Simulation summary

crystal	space group	functional	remark	total magnetic moment per atom [μB/atom]
YZrMnAl3	P63mc	r2SCAN	-	0.0
orthorhombic nickel copper zinc silicide Ni₄CuZnSi₇	Imma	r2SCAN	-	0.0
cubic thulium nickel germanide Tm₃Ni₆Ge₂	Im3̄m	r2SCAN	4f moments left out	0.0
monoclinic S₂TeZn₃	Cc	HSE06	-	0.0
tetragonal iron orthotantalate	I4₁md	r²SCANh	-	0.0
triclinic CuSbTe	P1	r2SCAN	-	0.0
V2OF8	C2/c	r²SCAN+U+rVV10	-	0.0
triclinic FMo₃O₃₅Sc₁₇Tc	P1	r2SCAN	the magnetic order is undecided	0.0